In-Ga-Zn oxide (amorphous, 3:1:2 metal atomic ratio), In atom (bonded to 4 O; 3.01 Å from the defect) at interstitial H (charge +1; as a hydroxyl; nearest metals Ga at 2.4 Å, In at 2.6 Å, In at 2.6 Å, Zn at 2.7 Å and In at 2.8 Å) | LAK on r2SCAN geometries (remark: such values missed their lab check, which had only other elements; a learned potential made the glass) | ¹¹⁵In NMR quadrupolar coupling parameter C_Q 218 MHz
amorphous InGaZnO4 (cooled at 3 K/ps), In atom (bonded to 6 O at 2.09 to 2.63 Å), defect-free, quenched sample 8 | r2SCAN with semicore states (remark: such values missed their lab check, which had only other elements; a learned potential made the glass) | ¹¹⁵In NMR quadrupolar coupling parameter C_Q -268 MHz
In-Ga-Zn oxide (amorphous, 3:1:1 metal atomic ratio), In atom (bonded to 6 O at 2.06 to 2.28 Å), defect-free, quenched sample 4 | LAK on r2SCAN geometries (remark: such values missed their lab check, which had only other elements; a learned potential made the glass) | ¹¹⁵In NMR quadrupolar coupling parameter C_Q 218 MHz
In-Ga-Zn oxide (amorphous, 4:2:3 metal atomic ratio), In atom (bonded to 6 O; 3.08 Å from the defect) at interstitial H (charge +1; as a hydroxyl; nearest metals Zn at 2.4 Å, In at 2.5 Å, Zn at 2.6 Å, In at 2.7 Å and Ga at 3.0 Å) | HSE06 on r2SCAN geometries (remark: such values missed their lab check, which had only other elements; a learned potential made the glass) | ¹¹⁵In NMR quadrupolar coupling parameter C_Q -233 MHz